{"formula": "GaBSb2", "sg": "P-4m2", "case": "neutral boron self-interstitial, 32-atom cell", "xc": "BLYP", "net spin moment of the cell [μB]": 0.928, "largest spin moment on one atom [μB]": 0.233}
{"formula": "Mg2Zn3O5", "sg": "R3m", "case": "oxygen-site nitrogen (site 4 of 5), 1 in 15", "xc": "PW91", "remark": "doubtful: the moment doesn't fit the electron count, so bands are partly filled on this k-mesh", "net spin moment of the cell [μB]": 0.781, "largest spin moment on one atom [μB]": 0.375}
{"formula": "Ba2ZrTiO6", "sg": "Fm-3m", "case": "neutral vacant zirconium site, 40-atom cell", "xc": "r2SCAN", "remark": "doubtful: the moment doesn't fit the electron count, so bands are partly filled on this k-mesh", "net spin moment of the cell [μB]": 3.333, "largest spin moment on one atom [μB]": 0.394}
{"formula": "pyrite-type CdSe2", "case": "selenium-site iodine, 1 in 16", "xc": "PBEsol", "net spin moment of the cell [μB]": 0.999, "largest spin moment on one atom [μB]": 0.351}
{"formula": "schiavinatoite (BNbO4)", "case": "neutral vacant boron site, 36-atom cell", "xc": "LDA", "remark": "doubtful: the moment doesn't fit the electron count, so bands are partly filled on this k-mesh", "net spin moment of the cell [μB]": 2.726, "largest spin moment on one atom [μB]": 0.465}
{"formula": "Ba3CaF4Cl4", "sg": "I4mm", "case": "neutral vacant chlorine site (13-fold site), 24-atom cell", "xc": "r²SCAN+D4", "net spin moment of the cell [μB]": 1, "largest spin moment on one atom [μB]": 0.019}
{"formula": "In2SeS", "case": "As substituting for Se in a sheet, 1 in 8", "xc": "WC", "net spin moment of the cell [μB]": 0.999, "largest spin moment on one atom [μB]": 0.393}
{"formula": "stishovite (silicon dioxide)", "sg": "P4_2/mnm", "case": "neutral fluorine interstitial defect, 24-atom cell", "xc": "PBE+D3", "net spin moment of the cell [μB]": 1, "largest spin moment on one atom [μB]": 0.385}
{"formula": "Al2O3 (aluminium oxide)", "sg": "R-3", "case": "oxygen-site phosphorus, 1 in 24", "xc": "PBE", "net spin moment of the cell [μB]": 0.999, "largest spin moment on one atom [μB]": 0.327}
{"formula": "WMoS2Te2", "sg": "P-6m2", "case": "neutral vacant sulfur site, 24-atom cell", "xc": "HSEsol", "remark": "doubtful", "net spin moment of the cell [μB]": 0.490, "largest spin moment on one atom [μB]": 0.095}
{"formula": "YLuO3", "sg": "P-3m1", "case": "lutetium-site calcium, 1 in 6", "xc": "revPBE", "remark": "doubtful: a missing or small moment may come from starting with too little spin, or none", "net spin moment of the cell [μB]": 0.000, "largest spin moment on one atom [μB]": 0.000}
{"formula": "Sc2GaAlO6", "sg": "Cm", "case": "scandium-site magnesium (4-fold site), 25% Mg", "xc": "optB88-vdW", "net spin moment of the cell [μB]": 0.999, "largest spin moment on one atom [μB]": 0.469}
{"formula": "GeSSe", "sg": "Cc", "case": "Ga substituting for Ge, 12.5% Ga", "xc": "PBE+D3", "remark": "doubtful: the moment doesn't fit the electron count, so bands are partly filled on this k-mesh", "net spin moment of the cell [μB]": 0.871, "largest spin moment on one atom [μB]": 0.183}
{"formula": "SnSi5C6", "sg": "P3m1", "case": "neutral vacant silicon site (site 5 of 5), 36-atom cell", "xc": "PBE+D3(BJ)", "remark": "doubtful: the moment doesn't fit the electron count, so bands are partly filled on this k-mesh", "net spin moment of the cell [μB]": 1.309, "largest spin moment on one atom [μB]": 0.276}
{"formula": "In2AlP2As", "sg": "P3m1", "case": "Ge substituting for As, 1 in 4", "xc": "PBEsol", "remark": "doubtful: the moment doesn't fit the electron count, so bands are partly filled on this k-mesh", "net spin moment of the cell [μB]": 0.555, "largest spin moment on one atom [μB]": 0.107}
{"formula": "TeSO6", "sg": "R-3", "case": "neutral S vacancy, 32-atom cell", "xc": "PBEsol", "net spin moment of the cell [μB]": 6.004, "largest spin moment on one atom [μB]": 0.669}